Task: estimate the HSE06 result for trigonal Ni2CuIn2 (P-3m1, #164) (remark: doubtful: it includes the strain energy of another functional's geometry).
Answer: enthalpy of formation -0.1 eV atom⁻¹

Task: estimate the HISS result for monoclinic Ca2Cu2Sn (C2/c, #15).
Answer: D(E) averaged from about 0.4 eV below to about 0.4 eV above E_F 0.241 states/eV per atom

Q: What does HSE06 give for the cubic TaNbW2 (110) surface (Fm-3m, #225) (11.3 Å thick film) (remark: doubtful: it includes the strain energy of another functional's geometry)?
A: The surface energy σ is 3.1 J m⁻².

Q: What does PBEsol give for neutral Va(Te) (next to 1 Pt and 2 V) in a sheet of PtV2Te6 (pure-element reservoirs, 27-atom supercell)?
A: The formation energy E_f is 1.4 eV.

Q: What does r2SCAN give for NaRhF6 (Fm-3m)?
A: The net magnetic moment μ is 0.2 μB per atom.

Q: What does r2SCAN give for the monoclinic SrPdIn4 (100) surface (P21/m, #11) (13.2 Å thick film)?
A: The D(E) averaged from about 0.2 eV below to about 0.2 eV above E_F is 0.403 states/eV per atom.

Task: estimate the HSE06 result for Sc substituting for Sr in SrMgH4 (Cmc21) (1 in 8).
Answer: calculated maximum gap around the Fermi energy 2.585 eV, calculated electronic gap between occupied and empty levels 0.898 eV, cell spin magnetic moment 1 μB and largest local spin magnetic moment μ_spin 0.462 μB

Task: estimate the B3PW91 result for tetragonal Cs3ReO4 (I-42m, #121).
Answer: calculated maximum gap around the Fermi energy 3.490 eV and calculated electronic gap between occupied and empty levels 3.490 eV

Q: What does PET-MAD-S 1.6 (machine-learned potential) give for In(Ga) (site 1 of 4) in monoclinic Ga2AlNP2 (Cm, #8) (substitution level 1/12)?
A: The substitution energy is 0.2 eV.

Task: estimate the optB88-vdW result for tetragonal Cu2PtNiAl4 (P4/mmm, #123) (remark: doubtful: it includes the strain energy of another functional's geometry).
Answer: excess enthalpy over a mechanical mixture of P4/mmm Pt3NiAl4 and P4/mmm Cu3NiAl4 -27.56 meV per atom

Task: estimate the PBEsol result for a neutral Ga vacancy (4-fold site) in La2Ir4CuGa3 (P-4m2) (30-atom cell).
Answer: D(E) averaged from about 0.4 eV below to about 0.4 eV above E_F 0.540 states/eV per atom

Task: estimate the PBEsol result for a (10-10)-oriented film of AgTl2VCl6 (about 12 Å thick, orientation given in the ordered crystal's axes, with iodine in place of the outermost chlorine).
Answer: D(E) averaged from about 0.2 eV below to about 0.2 eV above E_F 0.683 states/eV per atom, spin polarisation near the Fermi level 100 % and largest local spin magnetic moment μ_spin 1.793 μB